Simulation summary

The neutral V_Ag defect (next to 6 Ag and 6 In) in Ag5In4 in #2 (In-rich limit, 36-atom supercell) was studied in r²SCAN, where its defect formation enthalpy ΔHf equals 0.33 eV.
Within r²SCAN, the neutral V_Na defect (site 2 of 3) in Na5NpO6 in #12 (pure-element reservoirs, 36-atom supercell) is found to have a defect formation enthalpy ΔHf of 4.31 eV.
A neutral La-on-Ca antisite in Ca2LaN2 in R-3m (35-atom cell, from the pure elements) was studied in LDA (remark: doubtful: it includes the strain energy of another functional's geometry), where its defect formation enthalpy ΔHf equals -0.56 eV.
Within PET-OMAD-S (machine-learned potential), the neutral Li_i defect in Ge2STe in #9 (pure-element reservoirs, 32-atom supercell) is found to have a defect formation enthalpy ΔHf of -0.67 eV.
A neutral O interstitial in BaYSe2F in P4/mmm (30-atom cell, from the pure elements) was studied in MACE-MPA-0 (machine-learned potential), where its defect formation enthalpy ΔHf equals -2.28 eV.
Within HSE, the neutral Pd_Ti defect (site 2 of 3) in Pd3Ti5 in #123 (Ti-rich limit, 32-atom supercell) (remark: doubtful: it includes the strain energy of another functional's geometry) is found to have a defect formation enthalpy ΔHf of 1.80 eV.
Within MACE-MPA-0 (machine-learned potential), the neutral Li_i defect in AuO3Sc in #65 (pure-element reservoirs, 30-atom supercell) is found to have a defect formation enthalpy ΔHf of -2.28 eV.
The neutral V_Te defect (next to 3 Hf) in a sheet of Hf2NbTe6 (pure-element reservoirs, 27-atom supercell) was studied in r²SCAN+D3(BJ)-ATM, where its defect formation enthalpy ΔHf equals 2.43 eV.